DFT results

2H-aluminum nitride by derived from the RPA on a second structure type (on r2SCAN's orbitals) → abs(E_RPA − E_RPA(rock salt)) 149 meV per atom